Simulation summary

[DFT (PBEsol)] amorphous SiO2 surface carrying 4.1 × 10¹⁴ OH/cm², band of the antisymmetric Si-O stretch of OH bonded to Si (one mode per cell) at the reacting site before the step (O)2Hf(NEtMe)2* + H2O → (O)2Hf(NEtMe)(OH)* + HNEtMe (earlier: Hf(NEtMe)4 binds at O-H and loses NEtMe as HNEtMe, then the grafted group loses NEtMe as HNEtMe to another O-H), 1.5 nm² cell (remark: such values missed their lab check in r2SCAN+rVV10; one small patch, and a learned potential made the glass): harm. freq. = 1011 cm⁻¹
[rev-vdW-DF2] amorphous HfO2 with 6.7 OH per nm², band of the bend of OH bonded to two Hf (mixed with the Hf-O stretch of OH bonded to two Hf; the 4th highest in wavenumber of 4 such; one mode per cell) at the reacting site after the step O-H* + HfCl4 → O-HfCl3* + HCl, 1.2 nm² cell (remark: such values missed their lab check in r2SCAN+rVV10; one small patch, and a learned potential made the glass; the product may have lower forms): harm. freq. = 476 cm⁻¹